First-principles data

InGaY4N6 [Cm] / r2SCAN meta-GGA (remark: without LO-TO splitting) / highest phonon wavenumber at q = 0 (without LO–TO splitting): 650 cm^-1
FeTi₂V₃ [R-3m, no. 166] / DFT (PBEsol) / electronic DOS in a window of about ±0.4 eV centered on the Fermi energy: 1.055 states/eV per atom / VRH shear modulus G: 64.02 GPa / polycrystalline Young's modulus (Hill): 172.2 GPa / single-crystal elastic constant C11: 259.3 GPa / single-crystal elastic constant C12: 131.3 GPa / single-crystal elastic constant C13: 154.9 GPa
CsI₆K₂Tl₃ [Cm, no. 8] / AM05 (remark: doubtful: it includes the strain energy of another functional's geometry) / KTlI₂–CsTlI₂ mixing energy (R3m endmembers as reference): 2.722 meV per atom
CeCo₂MgP₂ [P-3m1, no. 164] / r2SCAN meta-GGA (remark: without LO-TO splitting) / highest phonon wavenumber at q = 0 (without LO–TO splitting): 413 cm^-1